Within r²SCAN, NbAuIn2 [P4/mmm, No. 123] is found to have a Vzz at the Au nucleus of 23.5 ×10²¹ V/m² and an Au-site field-gradient asymmetry parameter of 0.00.
copper(I) tetrathiophosphate [Pmn2_1, No. 31] (geometry optimized with r2SCAN) was studied in G0W0@r²SCAN, plus r²SCAN's shift by spin-orbit coupling, where its computed direct gap Eg^dir equals 2.22 eV.
Within r²SCAN + spin-orbit coupling, Mn2TiSi [P4/mmm, No. 123] is found to have a μ_orb of Mn (spins ∥ c) of 0.023 Bohr magnetons and an orbital moment of Mn for a-axis magnetisation of 0.014 Bohr magnetons.
bismuth arsenide [R3m, No. 160] was studied in r²SCAN+rVV10, where its E_form equals -0.04 eV atom⁻¹.
YPt2Cu3 [P6/mmm, No. 191] was studied in r²SCAN, where its Vzz at the Pt nucleus equals -10.5 ×10²¹ V/m² and its Pt-site field-gradient asymmetry parameter equals 0.00.
Within HSE06 + spin-orbit coupling, 413 MAX phase AlTi4N3 is found to have a Seebeck coefficient at zero doping and T = 300 K of 4 μV/K.
Within r²SCAN + spin-orbit coupling, MnSc2HfS6 [R3, No. 146] is found to have a μ_orb of Mn (spins ∥ c) of 0.005 Bohr magnetons and an orbital moment of Mn for a-axis magnetisation of 0.005 Bohr magnetons.
Within r²SCAN+rVV10, OsBr2F2 [Cmmm, No. 65] is found to have a Vzz at the Os nucleus of 4.39 ×10²¹ V/m², an Os-site field-gradient asymmetry parameter of 0.87, a magnitude of e²qQ/h at the Os site of 91.4 MHz and a position of the highest-frequency peak in the osmium NQR spectrum of 51.2 MHz.